DFT results

CdI2-type SiS2 in P-3m1, Br substituting for S, 1 in 36 by PET-MAD-S 1.6+D3(BJ) (machine-learned potential) → substitution energy E_sub 0.0 eV
GaNi₅Ir₂ in Fmmm, (1 1 0)-oriented surface, film 6.3 angstroms in thickness by DFT-PBEsol → E_surf 2.1 J/m2
La₄MgCaSe₃S₃ in P2/m by PET-OMat-S (machine-learned potential) → V/N 26 Å³/atom
Sr2ZrPbO6 in P21/c, Bi substituting for Zr, 1 in 4 by r2SCAN+rVV10 → calculated widest gap in the density of states around E_F 1.366 eV, calculated electronic gap between occupied and empty levels 0.028 eV
AuCuSn3 in P-1, neutral Sn vacancy (5-fold site), 30-atom cell, from the pure elements by DFT-HSE06 (remark: doubtful: it includes the strain energy of another functional's geometry) → formation enthalpy 0.2 eV
Ti₃Sr₂BaO₉ in P4/mmm, V_Sr⁰ center, 30-atom simulation cell by DFT-PBEsol (remark: doubtful: the moment doesn't fit the electron count, so bands are partly filled on this k-mesh) → net spin magnetization integrated over the cell 1.097 Bohr magnetons, highest spin magnetic moment among all atomic sites 0.097 Bohr magnetons
PdYAs₂ in C2/m, Y_Pd⁰ center, 32-atom cell, μ_i = μ_i(pure element) by TM (remark: doubtful: it includes the strain energy of another functional's geometry) → formation enthalpy -1.1 eV
PdPt₃Se₈ in R3̄m, 2D sheet, 2 monolayers by r2SCAN+D3(BJ)-ATM → calculated band-gap energy 0.5 eV
VTiO₄ in P2₁/m, (0 1 0)-oriented surface, film 3.7 angstroms in thickness by DFT-r2SCAN → electron affinity χ 4.8 eV
Ir₂RuY₄ in R3̄m by PET-OMAD-S (machine-learned potential) → min. optical phonon freq. at Γ (imag. as negative) 74.52 cm⁻¹
Sn₃AsTe₂, (110)-oriented film, roughly 12 angstroms thick, using the ordered phase's crystallographic axes, outermost tin atoms replaced by hafnium by DFT-HSE06 → electron affinity χ 3.7 eV
TaRhP in P31m, neutral Rh-on-P antisite (9-fold site), 27-atom cell, from the pure elements by PET-MAD-S 1.6 (machine-learned potential) → formation enthalpy 1.5 eV